Computed values

We ran r2SCAN on Rb2ZnO2 in Ibam, #72 and found that its net magnetic moment μ is 0.00 Bohr magnetons per atom.
We ran r2SCAN on ScTiN2 in R-3m, #166 and found that its net magnetic moment μ is 0.00 Bohr magnetons per atom.
When ottemannite Sn2S3 in Pnma is calculated with HSE06+D3, the net magnetic moment μ is 0.00 Bohr magnetons per atom.
When Ca3Ir in Pm-3m, #221 is calculated with PBE, the net magnetic moment μ is 0.00 Bohr magnetons per atom.
When K2Hg(SeO3)2 in R-3m, #166 is calculated with r2SCAN, the net magnetic moment μ is 0.00 Bohr magnetons per atom.
We ran r2SCAN on LuPd in P4/nmm, #129 and found that its net magnetic moment μ is 0.00 Bohr magnetons per atom.
We ran r2SCAN on K3AlO3 in C2/m, #12 and found that its net magnetic moment μ is 0.00 Bohr magnetons per atom.
When NaCl-type PuAs is calculated with r2SCAN, the net magnetic moment μ is 0.00 Bohr magnetons per atom. As measured, it has a saturation moment per atom of 0.335 μB.
We ran r2SCAN+rVV10 on ScCF in C2/m, #12 and found that its net magnetic moment μ is 0.00 Bohr magnetons per atom.
We ran r2SCAN on ordered Cs0.5Li0.5YO2 in R3m, #160 and found that its net magnetic moment μ is 0.00 Bohr magnetons per atom.
We ran r2SCAN on Mg2HfPd2 in I4/mmm and found that its net magnetic moment μ is 0.00 Bohr magnetons per atom.
When Hg3(BO3)2 in R-3c, #167 is calculated with r2SCAN, the net magnetic moment μ is 0.00 Bohr magnetons per atom.
We ran r2SCAN on monoclinic Li2SnO3 in C2/c, #15 and found that its net magnetic moment μ is 0.00 Bohr magnetons per atom.
We ran r2SCAN on Pt2IrGa in P4/nmm, #129 and found that its net magnetic moment μ is 0.00 Bohr magnetons per atom.
When Ag9GaTe2S4 in P213 is calculated with r2SCAN+rVV10, the net magnetic moment μ is 0.00 Bohr magnetons per atom.
When wurtzite-stannite Cu2ZnGeS4 in Pmn21 is calculated with r2SCAN, the net magnetic moment μ is 0.00 Bohr magnetons per atom.
When MoAlB MAB phase is calculated with PBE, the net magnetic moment μ is 0.00 Bohr magnetons per atom.
When AgMgF4 in P2/m, #10 is calculated with r2SCAN (remark: the magnetic order is undecided), the net magnetic moment μ is 0.17 Bohr magnetons per atom.
We ran r2SCAN+rVV10 on HoScBr2Cl4 in F222, #22 (remark: 4f moments left out) and found that its net magnetic moment μ is 0.00 Bohr magnetons per atom.
We ran r2SCAN on SrTiF6 in R-3, #148 and found that its net magnetic moment μ is 0.00 Bohr magnetons per atom.
When TiSi2-type TiGe2 is calculated with r2SCAN, the net magnetic moment μ is 0.00 Bohr magnetons per atom.
We ran r2SCAN on CaNi3Zn2 in P6/mmm, #191 and found that its net magnetic moment μ is 0.00 Bohr magnetons per atom.
We ran r2SCAN+rVV10 on yellow TlI and found that its net magnetic moment μ is 0.00 Bohr magnetons per atom.
When Gd3Pd7P4 in C2/m, #12 is calculated with r2SCAN (remark: the magnetic order is undecided), the net magnetic moment μ is 0.00 Bohr magnetons per atom.